When the reaction of adsorbed cyclo[C(CHCH)CHCHCHCHCH] with adsorbed O to adsorbed cyclo[C(CHC)CHCHCHCHCH] and OH on Mo(111) is calculated with RPBE//rev-vdW-DF2, the barrier height from the separately adsorbed reactants is 0.47 eV.
We ran optB88-vdW//rev-vdW-DF2 on the Langmuir–Hinshelwood step TaF* + H* → Ta* + HF* on Al-terminated Al3Ta(110) (remark: the same calculation in rev-vdW-DF2 missed its lab check; the saddle is only one stage's, and another may be higher; DFT didn't follow the whole path) and found that its barrier height from the separately adsorbed reactants is 2.09 eV.
We ran r2SCAN+rVV10//rev-vdW-DF2 on the surface step CH3C* + O* → CH2C* + OH* on the (211) face of iridium (remark: the same calculation in rev-vdW-DF2 missed its lab check) and found that its barrier height from the separately adsorbed reactants is 1.30 eV.
When the reaction Ru(C6H6)(chd)* + O* → Ru(C6H6)* + cyclo[CH(O)CH2CH2CHCHCH]* on Ru(0001) precovered with 5.0 O per nm² (1.59 nm² cell, chd: 1,3-cyclohexadiene) is calculated with RPBE//rev-vdW-DF2 (remark: only an estimate, as no saddle converged), the barrier height from the separately adsorbed reactants is 4.45 eV.
We ran r2SCAN+rVV10//rev-vdW-DF2 on the reaction hfac* + NH3* → Hhfac* + NH2* on Rh(111) (Hhfac: hexafluoroacetylacetone (enol), hfac: hexafluoroacetylacetonate) (remark: the same calculation in rev-vdW-DF2 missed its lab check; a lower minimum lies just before the saddle; the slab's lower magnetic state isn't used) and found that its barrier height from the separately adsorbed reactants is 0.87 eV.
When the reaction Cu(dmap)2* + O* → Cu(CH3N(CH3)CH2C(CH3)O)(dmap)* + OH* on Cu(111) (dmap: 1-dimethylamino-2-propoxide) is calculated with optB88-vdW//rev-vdW-DF2 (remark: the same calculation in rev-vdW-DF2 missed its lab check), the barrier height from the separately adsorbed reactants is 0.86 eV.
We ran optB88-vdW//rev-vdW-DF2 on the Al(C2H5)2* + ScI3* → Al(C2H5)2I* + ScI2* step on the (111) surface of Al3Sc with mixed Al/Sc termination (remark: the same calculation in rev-vdW-DF2 missed its lab check; a lower path, on which other bonds change too, may exist) and found that its barrier height from the separately adsorbed reactants is 1.22 eV.
We ran rev-vdW-DF2 on NH(a) + O(a) → OH(a) + N(a) on Co(0001) (remark: this method missed its lab check) and found that its barrier height from the separately adsorbed reactants is 1.41 eV.
When the reaction H2O* + I* → HI* + OH* on Si-terminated hexagonal MoSi2(10-11) is calculated with optB88-vdW//rev-vdW-DF2 (remark: the same calculation in rev-vdW-DF2 missed its lab check; the surface itself rearranges), the barrier height from the separately adsorbed reactants is 0.68 eV.
When H2O(a) + I(a) → HI(a) + OH(a) on θ-CuAl2(001) (Al-terminated) is calculated with rev-vdW-DF2 (remark: this method missed its lab check), the barrier height from the separately adsorbed reactants is 0.71 eV.
When the surface step CH3NC* + O* → CH2NC* + OH* on the (111) face of nickel is calculated with RPBE//rev-vdW-DF2, the barrier height from the separately adsorbed reactants is 1.36 eV.
When the reaction Al(CH3CH(CH2)CH3)2* + TiCpCl3* → Al(CH3CH(CH2)CH3)2Cl* + TiCpCl2* on Al-terminated Al3Ti(110) is calculated with RPBE//rev-vdW-DF2 (remark: the program warned about an electronic state; a lower minimum lies just before the saddle), the barrier height from the separately adsorbed reactants is 0.53 eV.
We ran rev-vdW-DF2 on the Langmuir–Hinshelwood reaction between Al(CH3CH(CH2)CH3)3* and TiF4* giving Al(CH3CH(CH2)CH3)3F* and TiF3* on an Al-terminated γ-TiAl(110) slab (remark: this method missed its lab check; a lower path, on which other bonds change too, may exist; a much lower path may exist; further bonds break past the saddle) and found that its barrier height from the separately adsorbed reactants is 2.15 eV.
We ran r2SCAN+rVV10//rev-vdW-DF2 on the reaction NbBr5* + Si* → NbBr4* + SiBr* on Si-terminated NbSi2(10-12) (remark: the same calculation in rev-vdW-DF2 missed its lab check; further bonds break past the saddle) and found that its barrier height from the separately adsorbed reactants is 0.48 eV.
We ran RPBE//rev-vdW-DF2 on the reaction W(N(CH3)2)2* + O* → W(CH3NCH2)(N(CH3)2)* + OH* on W(110) and found that its barrier height from the separately adsorbed reactants is 1.92 eV.
We ran RPBE//rev-vdW-DF2 on the reaction Mo((CH3)3CNH)((CH3)3CN)(NH)* + H* → Mo((CH3)3CN)(NH)* + (CH3)3CNH2* on Mo/N-terminated β-Mo2N(001) and found that its barrier height from the separately adsorbed reactants is 1.88 eV.
When Si2H6* + Br* → SiH3SiH2* + HBr* on the Si-terminated C49-TiSi2(021) surface (lattice parameters a < c < b) is calculated with optB88-vdW//rev-vdW-DF2 (remark: the same calculation in rev-vdW-DF2 missed its lab check; probably too high; only an estimate, as no saddle converged), the barrier height from the separately adsorbed reactants is 0.72 eV.
We ran r2SCAN+rVV10//rev-vdW-DF2 on the reaction PtCl2(CO)2* + SiCl3* → PtCl(CO)2* + SiCl4* on Si-terminated PtSi(011) (axes b < a < c) (remark: the same calculation in rev-vdW-DF2 missed its lab check; a pose with a barely broken bond is lower; further bonds break past the saddle) and found that its barrier height from the separately adsorbed reactants is 0.46 eV.
We ran optB88-vdW//rev-vdW-DF2 on the reaction Al(CH3CH(CH2)CH3)* + H* → Al* + CH3CH(CH3)CH3* on Al/Rh-terminated RhAl(110) (remark: the same calculation in rev-vdW-DF2 missed its lab check) and found that its barrier height from the separately adsorbed reactants is 1.75 eV.
When the Al(C2H5)3* + RuCl2(CO)3* → Al(C2H5)3Cl* + RuCl(CO)3* step on the (100) surface of RuAl with Al termination is calculated with r2SCAN+rVV10//rev-vdW-DF2 (remark: the same calculation in rev-vdW-DF2 missed its lab check; only an estimate, as no saddle converged), the barrier height from the separately adsorbed reactants is 0.25 eV.
When the Al(CH3)2Cl2* + CoCl* → Al(CH3)Cl2* + Co(CH3)Cl* step on the (110) surface of CoAl with mixed Al/Co termination is calculated with optB88-vdW//rev-vdW-DF2 (remark: the same calculation in rev-vdW-DF2 missed its lab check; a bond is so stretched that an adsorbate may be little more than its pieces; a pose with a barely broken bond is lower; the program warned about an electronic state; further bonds break past the saddle), the barrier height from the separately adsorbed reactants is 0.81 eV.
When the reaction SiCl* + H* → HCl* + Si* on Si-terminated MnP-type RhSi(011) (axes b < a < c) is calculated with optB88-vdW//rev-vdW-DF2 (remark: the same calculation in rev-vdW-DF2 missed its lab check), the barrier height from the separately adsorbed reactants is 1.45 eV.
When the reaction Ni(tmeda)Cl2* + SiCl3* → Ni(tmeda)Cl* + SiCl4* on Si-terminated NiSi2(111) (tmeda: tetramethylethylenediamine) is calculated with RPBE//rev-vdW-DF2 (remark: close to its periodic image, so may depend on the cell's size; the path may rise further; only an estimate, as no saddle converged), the barrier height from the separately adsorbed reactants is 0.94 eV.
We ran r2SCAN+rVV10//rev-vdW-DF2 on the AlI3* + NiCl2* → AlClI3* + NiCl* step on the (110) surface of NiAl with mixed Al/Ni termination (remark: the same calculation in rev-vdW-DF2 missed its lab check; close to its periodic image, so may depend on the cell's size; only an estimate, as no saddle converged; further bonds break past the saddle) and found that its barrier height from the separately adsorbed reactants is 0.26 eV.
When the reaction CoH(PF3)4* + H* → Co(PF3)4* + H2* on Si-terminated CoSi2(111) is calculated with rev-vdW-DF2 (remark: this method missed its lab check; probably too high; only an estimate, as no saddle converged), the barrier height from the separately adsorbed reactants is 1.52 eV.
We ran rev-vdW-DF2 on the reaction Si2H6* + Cl* → SiH3SiH2* + HCl* on Ni-terminated δ-Ni2Si(100) (axes b < a < c) (remark: this method missed its lab check) and found that its barrier height from the separately adsorbed reactants is 1.28 eV.
When the elementary step Si2H6(ads) + Cl(ads) → SiH3SiH2(ads) + HCl(ads) on tetragonal WSi2(112) with Si termination is calculated with RPBE//rev-vdW-DF2 (remark: a lower path, on which other bonds change too, may exist), the barrier height from the separately adsorbed reactants is 1.65 eV.
We ran rev-vdW-DF2 on Ir(CH2CHCH2)(ad) + H(ad) → Ir(ad) + CH3CHCH2(ad) on IrSi(011) (Si termination, b < a < c) (remark: this method missed its lab check; the saddle is only one stage's, and another may be higher; the barrier may be far too high, as the path may not begin at the reactant's lowest pose; DFT didn't follow the whole path) and found that its barrier height from the separately adsorbed reactants is 1.77 eV.
When the reaction Ta(N(CH3)2)(NH2)* + H* → Ta(NH2)* + HN(CH3)2* on N-terminated ε-TaN(10-11) is calculated with optB88-vdW//rev-vdW-DF2 (remark: the same calculation in rev-vdW-DF2 missed its lab check), the barrier height from the separately adsorbed reactants is 2.31 eV.